Calculated properties

CaMgZn2Se4 (No. 6) by DFT (r2SCAN) (remark: doubtful: a label or description may not fit the structure that was computed) → calculated bandgap 1.9 eV
CrV2WN4 (No. 187), +1.5% uniaxial strain along [0001] by DFT-PBEsol → calculated bandgap 0.0 eV
K3RhClF5 (No. 8) by mTASK → calculated bandgap 2.9 eV
MnAl (manganese aluminum) (No. 221), +1% biaxial strain in the (110) plane, other dimensions held by hybrid DFT (HSE06) → calculated bandgap 0.0 eV
C2H8ClNOGe (P-1), at 4.5 GPa by vdW-DF2 → calculated bandgap 3.7 eV
BaCa3Mg4Bi4H4 (No. 107) by r2SCAN50 → calculated bandgap 2.3 eV
Sc2PSe (No. 59), +0.75% biaxial strain in the (001) plane by HSE12 → calculated bandgap 0.0 eV
In3Ga2BSb6 (No. 156), -2% biaxial strain in the (11-20) plane by DFT (r2SCAN) → calculated bandgap 0.0 eV